First-principles data

Ge2SbSe3 (P-1, triclinic) / rVV10 / electronic density of states near the Fermi level (within about 0.4 eV): 0.239 states/eV per atom
orthorhombic GaAgS2(010) slab, t_film = 4.0 Å / r2SCAN meta-GGA / γ_surf: 0.4 J/m2
GaIrZr4 (P4/mcc, tetragonal), neutral zirconium antisite on the iridium site (ZrIr), 24-atom supercell, elemental reference states / r²SCAN+SOC (remark: doubtful: it includes the strain energy of another functional's geometry) / energy of formation: 3.2 eV
CoHgC4N4S4 (C2, monoclinic) / r²SCAN+rVV10 (remark: doubtful: it relaxed to a cell whose proportions differ from the given one's by over 8%) / largest local magnetic moment (spin contribution): 2.487 μ_B
Hf2Se3 (P21/m, monoclinic) / r2SCAN meta-GGA / unit cell dimension a: 6.722 Å / unit cell dimension b: 3.765 Å / lattice constant c: 9.444 Å
Mo2S2SeTe, I substituting for S (site 1 of 2) in a sheet, 1 in 12 / TASK (remark: doubtful) / work function: 3.4 eV
Ni2Mg (Fd-3m, cubic), silver-on-nickel substitution (AgNi), 1-in-16 replacement / DFT-LDA / substitutional energy: 0.6 eV
In2Se (P-3m1), (0001) surface, 11.1 Å film / DFT (PBEsol) / γ_surf: 0.4 J/m2
PdPt2LaSi2 (C2/m, monoclinic), iridium-on-platinum substitution (IrPt), 1-in-8 replacement / HSE06 hybrid DFT / substitutional energy: 0.0 eV
AgYSSe(10-11) slab (R-3m, rhombohedral), t_film = 11.2 Å / DFT (PBEsol) / calculated bandgap energy: 1.4 eV
KGdTe2 (R-3m), (10-10) surface, 7.7 Å film / HSE06 hybrid DFT / conduction band minimum below the vacuum level: 4.0 eV
RuPd3Si4 (Pm) / optPBE-vdW / electronic density of states near the Fermi level (within about 0.4 eV): 0.301 states/eV per atom
Cr2MnAg2S6(010) slab (C2/m, monoclinic), t_film = 15.4 Å / r²SCAN+rVV10 / conduction band minimum below the vacuum level: 5.0 eV
Sc2Ir3Sn2 (R3m) / DFT (PBEsol) / electronic density of states near the Fermi level (within about 0.4 eV): 0.413 states/eV per atom
V2Ti3ZrSi6 (Pm, monoclinic), neutral silicon vacancy (Vac_Si) (next to 4 Si and 8 Ti), 24-atom supercell, elemental reference states / HSE06 hybrid DFT (remark: doubtful: it includes the strain energy of another functional's geometry) / energy of formation: 1.9 eV
ZnMg3SrO5 (Cm, monoclinic) / HSE06 hybrid DFT / calculated bandgap energy: 4.2 eV